Relaxed structures from a DFT study of an ordered monolayer of the sulfonic acid C8H18O3S (R-SO3H → RSO3* + H*, R = octyl, H* on a surface anion) on bare β-Ga2O3(010)

They can include metastable forms, forms that only their symmetry keeps from distorting, and reference structures, such as a clean host or a free molecule. Many lattices were held, and may come from another functional. Learned potentials proposed many of the starting structures, and made any amorphous part.

A slab (8 C, 24 Ga, 18 H, 39 O and 1 S atoms), relaxed in rev-vdW-DF2 with the first 20 atoms held:
90
Lattice="2.8843 11.8541 0 -5.7975 0 0 0 0 42" pbc="T T F"
O -4.342 0.069 1.014
O -4.298 3.641 1.036
O -1.664 3.983 1
O -1.263 7.878 1
O 1.372 8.219 1.035
O 1.416 11.791 1.014
Ga -4.383 1.8 1.404
Ga -0.049 4.481 1.366
Ga -2.877 7.38 1.366
Ga 1.456 10.06 1.404
Ga -1.458 0.983 2.488
Ga -2.792 4.064 2.471
Ga -0.135 7.796 2.471
Ga -1.469 10.877 2.488
O 0.099 5.854 2.574
O -3.025 6.006 2.574
O 0.068 2.008 2.723
O -2.979 2.07 2.684
O 0.053 9.79 2.684
O -2.995 9.852 2.723
O -4.23 3.869 4.136
O -1.617 4.061 4.082
O -1.308 7.794 4.087
O 1.305 7.99 4.142
O -1.502 0.034 4.156
Ga 0.008 4.908 4.196
Ga -2.934 6.947 4.21
O -1.427 11.825 4.157
Ga -4.48 1.878 4.288
Ga 1.555 9.98 4.29
Ga -2.811 4.021 5.576
Ga -0.116 7.841 5.584
Ga -1.482 1.012 5.735
O -3.036 2.068 5.738
O -2.987 5.936 5.739
O 0.069 5.921 5.723
O 0.107 9.791 5.744
Ga -1.443 10.854 5.742
O 0.124 1.923 5.791
O -3.049 9.942 5.79
O -1.578 4.066 7.143
O -4.269 3.894 7.175
O -1.343 7.742 7.161
O 1.339 7.954 7.194
Ga 0.005 4.935 7.295
O -1.525 0.045 7.358
Ga -4.569 1.887 7.436
Ga -2.942 6.881 7.361
Ga 1.66 9.98 7.441
O -1.388 11.831 7.36
Ga -2.86 4.051 8.491
Ga -0.075 7.868 8.49
Ga -1.476 1.219 8.824
O 0.019 2.19 8.814
O -2.91 9.67 8.787
Ga -1.437 10.66 8.839
O -3.027 2.266 8.874
O -3.104 5.826 8.924
O 0.16 6.023 8.915
O 0.129 9.641 8.859
H 1.186 5.928 9.133
O -1.673 0.188 10.448
O -1.239 11.733 10.419
H -5 2.098 10.94
H -3.586 8.216 10.991
H -0.639 4.089 11.131
H -1.061 8.296 11.1
H -2.123 6.055 11.189
S -2.92 0.097 11.309
H -2.506 2.401 11.428
H -3.96 4.282 11.58
H 0.426 6.316 11.551
H -3.043 9.691 11.798
C -3.063 8.595 11.886
C -3.168 1.743 12.01
C -4.604 2.254 11.956
C -1.661 8 11.99
C -0.244 4.353 12.134
C -1.661 6.475 12.102
C -4.643 3.752 12.275
C -0.268 5.873 12.29
O 0.11 10.977 12.35
H -5.24 1.686 12.659
H -3.665 8.338 12.773
H -1.123 8.445 12.846
H -0.924 3.889 12.875
H -2.311 6.173 12.947
H -2.771 1.658 13.034
H -4.249 3.951 13.29
H 0.132 6.155 13.282
